DFT results

With r²SCAN, we obtain for ScCoNi2C (P4/mmm) an electronic density of states at the Fermi level N(E_F) of 0.38 per eV per atom.

With r²SCAN, we obtain for ZrCoRuSi2 (I-4m2) an electronic density of states at the Fermi level N(E_F) of 0.41 per eV per atom.

With r²SCAN, we obtain for Fe2RhPt (P4/mmm) an electronic density of states at the Fermi level N(E_F) of 0.50 per eV per atom.

With r²SCAN, we obtain for Hf6FeGe2 (P-62m) an electronic density of states at the Fermi level N(E_F) of 0.79 per eV per atom.

Calculations on K4Ce3MnSe8 (R-3m) with r2SCAN+rVV10 yield an electronic density of states at the Fermi level N(E_F) of 0.89 per eV per atom.

Calculations on SnNb6S8 (P-3) with r²SCAN yield an electronic density of states at the Fermi level N(E_F) of 0.14 per eV per atom.

Calculations on CuCo5Se8 (F-43m) with r²SCAN yield an electronic density of states at the Fermi level N(E_F) of 0.26 per eV per atom.

With r²SCAN, we obtain for Ca2IrGa3 (R-3m) an electronic density of states at the Fermi level N(E_F) of 0.39 per eV per atom.